DFT results

According to DFT (PBEsol), Ti₅Ru₄Al (No. 123) has a calculated band gap of 0.00 eV.
At the hybrid DFT (HSE06) level, In2F3 (C2/m) (+0.75% biaxial strain in the (001) plane) shows a calculated band gap of 2.08 eV.
According to HISS, C₂₂H₁₄N₂ (No. 14) (P = 6 GPa) has a calculated band gap of 2.67 eV.
According to DFT (r2SCAN), AuGe₄ (No. 68) ((010) plane strained biaxially by -1.2%) has a calculated band gap of 0.00 eV.
At the hybrid DFT (HSE06) level, Fe₂MnB₂ (No. 127) shows a calculated band gap of 0.00 eV.
According to HSE06+D3(BJ), urea phase IV (CH₄N₂O) has a calculated band gap of 6.82 eV.
At the rev-vdW-DF2 level, Ta₄Te₇S (No. 6) ((001) plane strained biaxially by +1.5%) shows a calculated band gap of 0.00 eV.
At the vdW-DF-cx level, SnC₉Si₂ (No. 115) shows a calculated band gap of 0.00 eV.
According to HSE06@PBE, La₄SeS₃O₄ (No. 8) (P = 6 GPa) has a calculated band gap of 2.14 eV.
According to hybrid DFT (HSE06), MgNb₂B₆ (No. 191) has a calculated band gap of 0.00 eV.
At the HISS level, CoAuSn₆ (No. 148) shows a calculated band gap of 0.00 eV.
At the DFT (LDA) level, Ti₂MnCdC (No. 139) (in the Sc₂MnCdC lattice) shows a calculated band gap of 0.00 eV.